Calculated properties

Al2TiBr8 [C2/c] by r2SCAN+U+rVV10 => mean Al on-site force constant 208 N/m, mean Ti on-site force constant 104 N/m, mean Br on-site force constant 85 N/m
MgCoFe4O8 [R3m] by r2SCAN+U => mean Mg on-site force constant 190 N/m, mean Co on-site force constant 198 N/m, mean Fe on-site force constant 258 N/m, mean O on-site force constant 201 N/m
Li2ZnCl4 [Pnma] by r²SCAN => mean Li on-site force constant 22 N/m, mean Zn on-site force constant 131 N/m, mean Cl on-site force constant 70 N/m
MnGaNbO6 [P42nm] by r2SCAN+U => mean Mn on-site force constant 431 N/m, mean Ga on-site force constant 237 N/m, mean Nb on-site force constant 391 N/m, mean O on-site force constant 231 N/m